crystal & space group & case & functional & remark & result \\
\hline
Mo & Im-3m & Ti-Cl pair (Ti on Mo's site and Cl on Mo's site), 108-site supercell, 2.60 Å apart, on lattice sites 3.15 Å apart, sharing 4 host neighbours & PBEsol on rescaled r2SCAN geometries & the same calculation in r2SCAN missed its lab check on indium's pairs in Cu and Ag & binding energy of the complex (positive if association is favoured) 0.166 eV \\
reaction N2H4* → 2 NH2* on Ru(10-15) precovered with 1.2 dmbd per nm² & - & 1.69 nm² cell, dmbd: 2,3-dimethylbutadiene & RPBE//rev-vdW-DF2 & - & forward barrier E$_{a}$,fwd, referenced to the adsorbed reactant 0.44 eV; reverse E$_{a}$ relative to isolated adsorbed products 3.06 eV \\
amorphous phase of WO$_{3}$ & - & reaction W-O + NH3 → W-NH2 + H-O of one molecule with one W-O bond, at a typical W–O–W linkage of 109°, breaking bond 1.93 Å, target W bonded to 6 O, leaving O to 2 W & PBE0-D3(BJ) on r2SCAN+rVV10 geometries & not checked against measurements; a learned potential made the glass; its cells are open ones, with large voids; the search is unsure in glasses with a metal & encounter complex energy relative to the infinitely separated molecule and glass -0.76 eV \\
Ga/Y co-substituted wurtzite AlN with cation-site fractions of 16.7% Ga and 16.7% Y & - & σ = 0, single SQS configuration, Al$_{32}$Ga$_{8}$Y$_{8}$N$_{48}$ & HSE06 on r2SCAN+rVV10 geometries & this method missed its lab check & calculated energy gap (counting any defect levels) 4.14 eV \\